Computed values

Compound  Space group  System  Theory  Remark  Formation enthalpy [eV]
monoclinic ordered GaP0.5As0.5  Cm  neutral missing As atom (v(As)) (site 1 of 2), 32-atom supercell, referenced to the pure elements  PBEsol+D3(BJ)  doubtful: it includes the strain energy of another functional's geometry  3.46
tetragonal Na4BaS2Br2  P4/mmm  neutral O interstitial (O(i)), 36-atom supercell, referenced to the pure elements  PBEsol  -  -1.13
tetragonal ordered Cd0.5Hg0.5I2  P-4m2  neutral H interstitial (H(i)), 24-atom supercell, referenced to the pure elements  vdW-DF2  -  1.71
In2GaP3  P3m1  neutral Ga-on-In antisite (site 1 of 4), 36-atom cell, from the pure elements  optB88-vdW  doubtful: it includes the strain energy of another functional's geometry  -0.57
cubic TaC  F-43m  neutral F interstitial (F(i)), C-rich limit, 32-atom supercell  PBE  -  -1.21
trigonal ordered Zr0.5Ti0.5S2  P-3m1  neutral missing Zr atom (v(Zr)), 24-atom supercell, referenced to the pure elements  PBE+D3(BJ)  -  8.92
FeSi-type PtAl  -  neutral Al-on-Pt antisite (Al(Pt)), Pt-rich limit, 32-atom supercell  WC  doubtful: it includes the strain energy of another functional's geometry  3.97
trigonal PtCuAl3  P3m1  neutral missing Pt atom (v(Pt)), 30-atom supercell, referenced to the pure elements  LDA  doubtful: it includes the strain energy of another functional's geometry  3.52
monoclinic ordered Sn0.25Ge0.25Si0.5O2  C2/m  neutral Ge-on-Si antisite (Ge(Si)), 36-atom supercell, referenced to the pure elements  r2SCAN  doubtful: it includes the strain energy of another functional's geometry  2.92
trigonal In2GaSb3  P3m1  neutral missing In atom (v(In)) (site 1 of 2), 24-atom supercell, referenced to the pure elements  RPBE  doubtful: it includes the strain energy of another functional's geometry  1.24
monoclinic Mg3CdZn2O6  Cm  neutral Mg-on-Zn antisite (Mg(Zn)) (site 2 of 2), 36-atom supercell, referenced to the pure elements  MACE-MPA-0 (machine-learned potential)  -  -2.36
La2LuScO6  Pm  neutral O vacancy (site 1 of 6), 30-atom cell, from the pure elements  PBE  doubtful: it includes the strain energy of another functional's geometry  6.19